r2SCAN+rVV10 gives C14H10Cl2Cu2N4 [#14] a calculated least direct gap slope with log volume of 0.94 eV and a hydrostatic bulk modulus of 15.6 GPa.

DFT (r2SCAN) predicts that PbSiF6 (lead fluosilicate) [#166] has a calculated least direct gap slope with log volume of -2.57 eV and a hydrostatic bulk modulus of 72.9 GPa.